Computed values

- amorphous InGaZnO<sub>4</sub> cooled from the melt at 3 K/ps, O atom (bonded to 2 In, 1 Ga and 1 Zn; 3.07 Å from the defect) at an O vacancy holding two H (charge 0; as two H on metals; the missing O was bonded to 2 In and 1 Ga; nearest metals Ga at 1.9 Å, In at 2.0 Å, In at 2.5 Å, Zn at 3.1 Å and Ga at 3.4 Å): r²SCAN (remark: such values missed their lab check; a learned potential made the glass) C_Q(¹⁷O) -1.94 MHz, quadrupolar asymmetry 0.54